Ba<sub>2</sub>B<sub>6</sub>O<sub>9</sub>(OH)<sub>4</sub> [P2<sub>1</sub>, #4] | rev-vdW-DF2 | calculated band gap 5.39 eV
europium(III) tungstate [C2/c, #15] | PBE+U | calculated band gap 0.00 eV
Li<sub>2</sub>SO<sub>4</sub>·H<sub>2</sub>O [P2<sub>1</sub>, #4], single point on the r2SCAN geometry | r2SCAN0 | calculated band gap 8.81 eV
LuN [Fm-3m], on the r2SCAN structure | CAM-B3LYP | calculated band gap 3.54 eV; vs observed: band gap 1.55 eV (rock-salt)
Ba<sub>2</sub>ZrS<sub>4</sub> [I4/mmm, #139], cell and ions relaxed in r2SCAN+rVV10 | evGW0 | calculated band gap 1.95 eV
tetragonal platinum(II) sulfide | GGA-PBE | calculated band gap 0.42 eV; vs observed: band gap 0.64 eV (tetragonal, B17, polycrystal, thermal gap, p-type)
Bi<sub>2</sub>I<sub>4</sub>O<sub>13</sub> [P2<sub>1</sub>2<sub>1</sub>2<sub>1</sub>, #19], single point on the r2SCAN geometry | r2SCAN with spin-orbit coupling | calculated band gap 3.24 eV
tetragonal TlInSe2 [I4/mcm] | HSE06, corrected for spin-orbit coupling | calculated band gap 1.04 eV; vs observed: band gap 1.21 eV (single crystal, indirect)